First-principles data

## CaMnGe2O7 (space group C2)
r2SCAN+rVV10 results
computed widest gap near the Fermi level: 1.737 eV
computed gap between filled and empty levels: 1.737 eV

## tetragonal Sr₅Bi₂O₂ (space group P4/mmm, tetragonal)
SevenNet-0 (machine-learned potential) results
elastic constant C44: 16.18 GPa
Poisson's ratio (Hill average): 0.354
longitudinal speed of sound in a polycrystal: 3.174 km/s
transverse speed of sound in a polycrystal: 1.511 km/s
elastic Debye temperature: 163.4 K

## Ta3Ru (space group P4/mmm), Fe substituting for Ru, 1 in 8
r²SCAN results
remark: doubtful: it includes the strain energy of another functional's geometry
substitution energy: 1.29 eV

## triclinic Ag₇Cu₂ (100) (space group P1̄, triclinic), 9.3 Å film
MACE-MPA-0 (machine-learned potential) results
surface energy: 0.89 J/m2